GGA-PBEsol gives TiRu2Al (P4/mmm, tetragonal) (+3% strain applied along the [001] axis) a DOS near EF (about ±0.2 eV) of 0.614 states/eV per atom, a mean Fermi speed of 3.919 10⁵ m/s, a ΔE vs. the undeformed cell of 11.28 meV per atom and a σ_uniaxial (tensile > 0) of 8.604 GPa. vdW-DF-cx predicts that TiMo2CN2 (P-3m1, trigonal) (in the TiNb2CN2 lattice) has a DOS near EF (about ±0.2 eV) of 0.537 states/eV per atom. GGA-PBE predicts that PtOS (P4/nmm, tetragonal) (in the ZrOS lattice) has a DOS near EF (about ±0.2 eV) of 0.636 states/eV per atom. vdW-DF-cx gives RuNiSi4 (R-3m) a DOS near EF (about ±0.2 eV) of 0.350 states/eV per atom. GGA-PBE gives fcc Pd a DOS near EF (about ±0.2 eV) of 2.245 states/eV per atom and a mean Fermi speed of 2.747 10⁵ m/s. SCAN gives rock-salt HfN (Fm-3m, cubic) (under biaxial strain of +3% in the (001) plane, other dimensions fixed) a DOS near EF (about ±0.2 eV) of 0.307 states/eV per atom, a mean Fermi speed of 10.69 10⁵ m/s, a ΔE vs. the undeformed cell of 45.20 meV per atom and an average in-plane stress (tensile positive) of 18.89 GPa. MS2 predicts that PtSi (Pmmn, orthorhombic) has a DOS near EF (about ±0.2 eV) of 0.131 states/eV per atom. optB86b-vdW gives Fe2PtPd (P4/mmm, tetragonal) (-1% (100) biaxial strain) a DOS near EF (about ±0.2 eV) of 0.642 states/eV per atom, a mean Fermi speed of 4.106 10⁵ m/s, a spin polarisation near the Fermi level of -50.82 %, a largest local spin magnetic moment μ_spin of 2.846 μB, a ΔE vs. the undeformed cell of 2.368 meV per atom and an average in-plane stress (tensile positive) of -2.813 GPa. r2SCAN meta-GGA gives Ta2Cu (P4/mmm, tetragonal) a DOS near EF (about ±0.2 eV) of 0.554 states/eV per atom and a mean Fermi speed of 4.950 10⁵ m/s. GGA-PBE predicts that W4FeNiB4 (C2/m, monoclinic) (-3% (100) biaxial strain) has a DOS near EF (about ±0.2 eV) of 0.374 states/eV per atom. r2SCAN meta-GGA predicts that CoPt2NiSi4 (Pm) (on the lattice of CoPt2NiGe4) has a DOS near EF (about ±0.2 eV) of 0.342 states/eV per atom. r2SCAN meta-GGA predicts that ordered ZrGa1.5Al1.5 (I-4m2, tetragonal) (under biaxial strain of +1.6% in the (001) plane, other dimensions fixed) has a DOS near EF (about ±0.2 eV) of 0.258 states/eV per atom.